DFT results

| Crystal | System | Theory | Remark | Result |
|---|---|---|---|---|
| amorphous In-Ga-Zn-O (In:Ga:Zn = 3:2:1) | O atom (bonded to 2 In and 2 Ga; 2.68 Å from the defect) at an O vacancy holding two H (charge +2; as one H on metal and a hydroxyl; the missing O was bonded to 2 In and 2 Ga; nearest metals Ga at 1.7 Å, In at 2.3 Å, In at 2.4 Å, Ga at 2.6 Å and In at 3.5 Å) | r²SCAN | such values missed their lab check; a learned potential made the glass | ¹⁷O quadrupolar coupling constant C_Q 3.64 MHz; electric field gradient asymmetry parameter 0.75 |
| a-GaZnO (Ga:Zn = 2:1) | O atom (bonded to 2 Ga and 1 Zn; 3.42 Å from the defect) at interstitial H (charge +1; as a hydroxyl; nearest metals Ga at 2.3 Å, Zn at 2.6 Å, Zn at 2.6 Å, Ga at 3.0 Å and Zn at 3.3 Å) | r²SCAN | such values missed their lab check; a learned potential made the glass | ¹⁷O quadrupolar coupling constant C_Q 5.72 MHz; electric field gradient asymmetry parameter 0.41 |
| a-InGaO (In:Ga = 2:1) | O atom (bonded to 3 In and 1 Ga; to 2 In and 1 Ga without the defect; 1.52 Å from the defect) at an O vacancy (charge +2; the missing O was bonded to 3 In and 1 Ga; nearest metals Ga at 1.8 Å, In at 2.1 Å, In at 2.1 Å, In at 2.6 Å and Ga at 3.8 Å) | r²SCAN | such values missed their lab check; a learned potential made the glass; includes a lasting rearrangement of the glass | ¹⁷O quadrupolar coupling constant C_Q -2.44 MHz; electric field gradient asymmetry parameter 0.24 |
| amorphous Ga<sub>2</sub>O<sub>3</sub> | O atom (bonded to 3 Ga at 1.84 to 2.03 Å), pristine structure from quench run 5 | HSE06 on r2SCAN geometries | such values missed their lab check; a learned potential made the glass | ¹⁷O quadrupolar coupling constant C_Q 5.85 MHz |
| amorphous In-Ga-Zn-O (In:Ga:Zn = 2:3:1) | O atom (bonded to 2 In and 1 Ga; to 2 In and 2 Ga without the defect; 2.18 Å from the defect) at an O vacancy holding one H (charge -1; as H on metal; the missing O was bonded to 1 In, 1 Ga and 2 Zn; nearest metals Zn at 1.8 Å, Zn at 1.9 Å, Ga at 2.1 Å, In at 2.4 Å and In at 3.4 Å) | r²SCAN | such values missed their lab check; a learned potential made the glass; metals trap two of the electrons, and in HSE06 such forms are almost never as stable as charge +1; the sign means little, as η is near 1 | ¹⁷O quadrupolar coupling constant C_Q -3.78 MHz; electric field gradient asymmetry parameter 0.95 |
| amorphous In-Ga-Zn-O (In:Ga:Zn = 3:1:1) | O atom (bonded to 1 In, 1 Ga and 2 Zn; to 1 In, 1 Ga and 1 Zn without the defect; 2.96 Å from the defect) at an O vacancy with one H 2.7 Å away (charge -1; as H on metal; the missing O was bonded to 2 In and 1 Ga; the metals nearest to the vacant site are In at 1.5 Å, Ga at 1.7 Å, In at 2.9 Å, Zn at 3.2 Å and In at 3.3 Å) | r²SCAN | such values missed their lab check; a learned potential made the glass; metals trap two of the electrons, and in HSE06 such forms are almost never as stable as charge +1; includes a lasting rearrangement of the glass | ¹⁷O quadrupolar coupling constant C_Q 4.59 MHz; electric field gradient asymmetry parameter 0.66 |
| a-InGaO (In:Ga = 1:1) | O atom (bonded to 2 In and 1 Ga at 1.83 to 2.14 Å), pristine structure from quench run 6 | r²SCAN | such values missed their lab check; a learned potential made the glass | ¹⁷O quadrupolar coupling constant C_Q 4.23 MHz; electric field gradient asymmetry parameter 0.72 |
| amorphous In-Ga-Zn-O (In:Ga:Zn = 5:1:6) | O atom (bonded to 3 In and 1 Zn at 1.96 to 2.25 Å), pristine structure from quench run 6 | HSE06 on r2SCAN geometries | such values missed their lab check; a learned potential made the glass | ¹⁷O quadrupolar coupling constant C_Q -2.14 MHz |
| a-InGaO (In:Ga = 1:5) | O atom (bonded to 1 In and 2 Ga at 1.89 to 2.18 Å), pristine structure from quench run 4 | r²SCAN | such values missed their lab check; a learned potential made the glass | ¹⁷O quadrupolar coupling constant C_Q 5.08 MHz; electric field gradient asymmetry parameter 0.59 |
| a-InGaO (In:Ga = 1:2) | O atom (bonded to 1 In and 2 Ga; 3.24 Å from the defect) at an O vacancy (charge 0; the missing O was bonded to 1 In and 2 Ga; nearest metals In at 1.7 Å, Ga at 1.8 Å, Ga at 2.8 Å, Ga at 3.1 Å and In at 3.3 Å) | LAK on r2SCAN geometries | such values missed their lab check; a learned potential made the glass; includes a lasting rearrangement of the glass | ¹⁷O quadrupolar coupling constant C_Q 4.85 MHz |
| amorphous In-Ga-Zn-O (In:Ga:Zn = 10:1:1) | O atom (bonded to 4 In; 2.56 Å from the defect) at interstitial H (charge -1; as H on metal; nearest metals Ga at 1.6 Å, In at 2.9 Å, In at 3.1 Å, Zn at 3.2 Å and In at 3.3 Å) | r²SCAN | such values missed their lab check; a learned potential made the glass; the structure isn't a minimum in HSE06; usually not the lowest form at this charge | ¹⁷O quadrupolar coupling constant C_Q -2.84 MHz; electric field gradient asymmetry parameter 0.43 |
| a-GaZnO (Ga:Zn = 1:5) | O atom (of a hydroxyl; neighbours Zn at 2.01 Å (which has 4 O), Zn at 2.01 Å (4 O), Zn at 2.04 Å (4 O); H at 0.977 Å; 0.98 Å from the defect) at interstitial H (charge +1; as a hydroxyl; nearest metals Zn at 2.4 Å, Zn at 2.5 Å, Zn at 2.6 Å, Zn at 2.6 Å and Ga at 2.8 Å) | HSE06 on r2SCAN geometries | such values missed their lab check; a learned potential made the glass | ¹⁷O quadrupolar coupling constant C_Q -5.66 MHz; electric field gradient asymmetry parameter 0.24 |
| amorphous In-Ga-Zn-O (In:Ga:Zn = 1:1:4) | O atom (bonded to 4 Zn; 3.47 Å from the defect) at an O vacancy (charge 0; the missing O was bonded to 1 In and 2 Zn; nearest metals Zn at 1.6 Å, Zn at 1.7 Å, In at 1.8 Å, Zn at 2.8 Å and In at 3.0 Å) | LAK on r2SCAN geometries | such values missed their lab check; a learned potential made the glass | ¹⁷O quadrupolar coupling constant C_Q -0.97 MHz |
| amorphous In2O3 | O atom (bonded to 3 In at 2.06 to 2.13 Å), defect-free, quenched sample 6 | HSE06 on r2SCAN geometries | such values missed their lab check; a learned potential made the glass | ¹⁷O quadrupolar coupling constant C_Q 3.50 MHz |
| a-InZnO (In:Zn = 2:1) | O atom (neighbours In at 2.16 Å (which has 4 O), In at 2.18 Å (5 O), In at 2.21 Å (6 O), In at 2.21 Å (6 O); 2.53 Å from the defect) at an O vacancy holding one H (charge -1; as H on metal; the missing O was bonded to 3 In; nearest metals In at 1.7 Å, In at 2.3 Å, In at 2.5 Å, In at 3.0 Å and In at 3.0 Å) | LAK on r2SCAN geometries | such values missed their lab check; a learned potential made the glass; the structure isn't a minimum in HSE06; it may ionize in a larger cell; metals trap two of the electrons, and in HSE06 such forms are almost never as stable as charge +1 | ¹⁷O quadrupolar coupling constant C_Q 1.59 MHz; electric field gradient asymmetry parameter 0.46 |
| amorphous In-Ga-Zn-O (In:Ga:Zn = 1:4:1) | O atom (bonded to 1 In and 2 Ga; 2.71 Å from the defect) at an O vacancy holding one H (charge -1; as H on metal; the missing O was bonded to 3 Ga; nearest metals Ga at 1.6 Å, Ga at 1.7 Å, Ga at 2.1 Å, Ga at 3.4 Å and Ga at 3.5 Å) | LAK on r2SCAN geometries | such values missed their lab check; a learned potential made the glass; metals trap two of the electrons, and in HSE06 such forms are almost never as stable as charge +1 | ¹⁷O quadrupolar coupling constant C_Q 3.40 MHz |